Computed values

We ran BEEF-vdW on magnesium thioaluminate (R-3m, No. 166) and found that its ΔE$_f$ is -1.27 eV per atom.